## SiO$_2$ film on the Si(001) substrate in model 4, Si atom (bonded to 4 O at 1.60 to 1.63 Å; 7.9 Å into the amorphous SiO2 from the interface) in a stack
PBEsol ΔSCF on HSE06 geometries results
remark: atoms' shifts narrowly missed their lab check; one small model of the interface; the frozen core made Si's shifts 12% too large in test molecules; includes this model's interface dipole
core-level Si 2p binding-energy shift (relative to the mean line inside the Si): 3.85 eV
initial-state part of the Si 2p shift (relative to the mean line inside the Si): 1.38 eV
final-state (screening) part of the Si 2p shift (relative to the mean line inside the Si): 2.47 eV